DFT results

Within r2SCAN+rVV10, CsSn2O2F5 (Cmmm, no. 65) is found to have an energy separation to the next band at the valence band maximum of 0.16 eV, a minimum interband spacing to the next-higher band over near-edge electron states of 2.76 eV and a smallest energy separation to the next band among states near the valence band maximum of 0.00 eV.
Within r2SCAN+rVV10, InSnF7 (P21) is found to have an energy separation to the next band at the valence band maximum of 0.07 eV, a minimum interband spacing to the next-higher band over near-edge electron states of 2.47 eV, a smallest energy separation to the next band among states near the valence band maximum of 0.00 eV, an energy separation between the CBM and the opposite-spin conduction band edge of 0.00 eV and a splitting between the spin-up and spin-down valence band maxima of 0.00 eV.
TlGaF6 (R-3, no. 148) was studied in r2SCAN+rVV10, where its energy separation to the next band at the valence band maximum equals 0.10 eV and its smallest energy separation to the next band among states near the valence band maximum equals 0.04 eV.